Calculated properties

- BiInSb2Te6 (Cm), 2D form, 1 layer: DFT-LDA (remark: doubtful) CBM depth below vacuum 5.0 eV